Formula; Case; Method; Remark; Result
Mo–H bond cleavage in adsorbed MoH on Mo(321), leaving Mo* and H*; -; rev-vdW-DF2; this method puts whole depositions too far uphill; reaction energy with each species adsorbed separately -0.08 eV
wurtzite Al₀.₇₅Sc₀.₂₅N with 2.08% Zn and 2.08% Hf on the cation sublattice; stress-free, one quasi-random Al34Sc12HfZnN48 cell; GGA-PBEsol; -; "low-frequency dielectric constant for E ⊥ c, clamped cell 9.79; ε_33^S (static) 13.10"
ZrO₂:Ce (P21/c monoclinic, Ce on 6.25% of cation sites) with the dopants filling neighbouring cation layers in turn, the layers normal to the b axis of the polar phase; stress-free, Zr30Ce2O64 cell; r²SCAN; not checked against measurements; ΔE vs. Pca2_1 -37.3 meV per formula unit
Sn(NMe2)4 adsorbed on Si0.5Ge0.5(100), with OH on each dimer's Si and H on its Ge, on alternate sides of the row; coverage 0.82 per nm², intact; ωB97M-V//r2SCAN+rVV10; "not checked against measurements; one random arrangement of the alloy; at best metastable, as a reacted form is lower in r2SCAN+rVV10"; adsorbate binding energy E_b (more negative = stronger binding) -1.17 eV
gaseous HfCpF3; name: (cyclopentadienyl)trifluorohafnium; ωB97X-D3(BJ); -; "Hirshfeld charge of the hafnium atom 0.81 e; Hirshfeld (stockholder) charge of coordinated cyclopentadienyl 0.05 e; net charge on each F atom from Hirshfeld population analysis -0.28 e"
RuCp(CO)2Me/purge/H₂O/purge sequence for thermal Ru ALD on Ru(0001); doses: 10 Pa for 2 s then 100 Pa for 10 s, with 5 s purges; a mean-field microkinetic model on r2SCAN+rVV10//rev-vdW-DF2 (worse than guessing on published processes); "this model missed its lab check; the model has no sink for the precursor's carbon, so any that stays limits growth; self-limited growth"; net Ru atom uptake per ALD cycle at 400 °C 3.2 atoms/nm²
MoOCl₄ + SiH₂Cl₂ → MoH(O)Cl₃ + SiHCl₃ (gas-phase ligand exchange); -; ωB97M-V//ωB97X-D3(BJ); not checked against measurements; "ΔH_rxn at 298 K -54.8 kJ mol⁻¹; reaction free energy ΔG at 100 °C and 1 bar -59.6 kJ mol⁻¹; reaction free energy ΔG at 200 °C and 1 bar -61.1 kJ mol⁻¹; reaction free energy ΔG at 300 °C and 1 bar -62.5 kJ mol⁻¹; reaction free energy ΔG at 400 °C and 1 bar -64.0 kJ mol⁻¹"
the gas-phase dissociative electron attachment e⁻ + C6HF5 → C6F5⁻ + H; parent molecule: pentafluorobenzene; B2GP-PLYP-D3(BJ)//ωB97X-D3(BJ); not checked against measurements; thermodynamic threshold energy at 0 K 1.86 eV